[DD-PBE0] hydrogen interstitial (H_i) in amorphous In-Si oxide with In:Si = 14:1, realization no. 5 of the 152-atom cell, electron chemical potential at the CBM, atomic reference ½H2 (remark: a learned potential made the glass; the activation energy is too high, to judge by measurements on In-Ga-Zn oxides): combined formation (lowest) and long-range migration energy, E_f + Eb, in the +1 charge state = 0.00 eV
[HSE06 (relaxed in HSE06)] H interstitial in amorphous In-Ga-Mg-O (In:Ga:Mg = 1:1:1), realization no. 3 of the 154-atom cell, electron chemical potential at the CBM, atomic reference ½H2 (remark: a learned potential made the glass; the activation energy is too high, to judge by measurements on In-Ga-Zn oxides): combined formation (lowest) and long-range migration energy, E_f + Eb, in the +1 charge state = 0.90 eV